DFT results

m-ZrO2(-111) fluorinated to 18.0 F per nm², ligand transfer F* + B(CH3)3 → CH3* + BF(CH3)2, which hands CH3 to a top Zr atom (originally bonded to 5 F and 3 O), surface area of 1.33 nm² per cell; r²SCAN+rVV10 (remark: the starting site has a lower form; the surface is metastable, as it has a lower form); Bader charge of the reacting Zr at the TS 2.68 e; Bader charge of the reacting F at the TS -0.82 e; Bader charge of the reacting B at the TS 2.12 e; Bader charge of the reacting C at the TS -0.47 e